{"formula": "W(110), with half a layer of O in threefold hollows (2×1)", "case": "surface W atom (bonded to 2 O and 10 W, and to C of the adsorbate; 1.1 Å below the adsorbate-free surface's top heavy atom) beside the adsorbed product of the step ZnEt2 → ZnEt* + Et*, coverage 0.88 per nm²", "xc": "r2SCAN ΔSCF on r2SCAN+rVV10 geometries", "remark": "its lab check passed, but had no case like this; the product may have lower forms", "W 4f7/2 core-level binding energy relative to EF (calibrated against one experimental peak) [eV]": 31.88, "W 4f7/2 chemical shift referenced to the substrate's own W 4f7/2 line [eV]": 0.49, "initial-state contribution to the substrate-referenced tungsten 4f7/2 binding-energy shift [eV]": 0.58, "final-state term of ΔEB(W 4f7/2) relative to the substrate peak [eV]": -0.09}